## BaSrCuO3 (space group Pmmn, #59), (100) surface plane, 3.7 Å film
PBE results
surface energy: 0.65 J/m2

## ZrNb3 (space group Cmmm), (010) surface, 4.8 Å film
MACE-MPA-0 (machine-learned potential) results
surface energy: 1.74 J/m2

## VMoN2 (space group P-3m1, #164), (10-10) surface plane, 9.6 Å film
r2SCAN results
remark: doubtful: it includes the strain energy of another functional's geometry
surface energy: 2.30 J/m2

## CoNiGeSi (space group P21/m, #11), (001) surface plane, 11.7 Å film
r2SCAN results
remark: doubtful: it includes the strain energy of another functional's geometry
surface energy: 1.83 J/m2

## Ca2Au2Pb (space group P4/mbm), (100) surface, 4.0 Å film
PET-OMAD-S (machine-learned potential) results
surface energy: 0.83 J/m2

## KO3Cl (space group Pnma, #62), (100) surface plane, 13.8 Å film
PET-MAD-S 1.6 (machine-learned potential) results
surface energy: 0.12 J/m2

## Ti2NiSn (space group Ama2), (100) surface, 4.6 Å film
PBE results
surface energy: 1.25 J/m2

## ferroelectric orthorhombic ZrO2, (100) surface plane, 5.3 Å film
vdW-DF-cx results
remark: doubtful: it includes the strain energy of another functional's geometry
surface energy: 1.56 J/m2
experiment: ZrO2 (monoclinic, P21/c): mean surface energy = 3.4 J/m² (surface enthalpy, anhydrous surface, averaged over facets, calorimetry on nanoparticles)

## CsCuO (space group Cmcm, #63), (100) surface plane, 11.8 Å film
PET-OMat-S (machine-learned potential) results
surface energy: 0.20 J/m2

## LiBaBi (space group P-62m, #189), (10-10) surface plane, 7.3 Å film
LDA results
remark: doubtful: it includes the strain energy of another functional's geometry
surface energy: 0.66 J/m2

## HfTiGe2Si2 (space group F222, #22), (110) surface plane, 8.6 Å film
optB88-vdW results
remark: doubtful: it includes the strain energy of another functional's geometry
surface energy: 1.96 J/m2

## Sc5N4P (space group I4/m, #87), (001) surface plane, 4.8 Å film
MACE-MPA-0 (machine-learned potential) results
surface energy: 0.78 J/m2